Calculations on K2PrSbS4 in Cm with r2SCAN+rVV10 yield a calculated density of 3.60 g/cm^3 and an energy above the convex hull of competing phases of 38 meV per atom. Calculations on MgSn$_{6}$O$_{12}$ in R$\bar{3}$ with r²SCAN yield a calculated density of 6.52 g/cm^3, an energy above the convex hull of competing phases of 199 meV per atom, a cohesive energy per atom of 4.65 eV per atom and a density of states at the Fermi energy of 0.13 per eV per atom.